| formula | case | theory | remark | impurity segregation energy from substitutional solution in bulk molybdenum, energetically most favourable site (negative if bound) [eV] |
|---|---|---|---|---|
| grain-boundary Au in bcc Mo, S3 (111)[1-10] symmetric tilt boundary | A = 0.69 nm² per solute | RPBE | the same calculation in r2SCAN missed its lab check | -1.41 |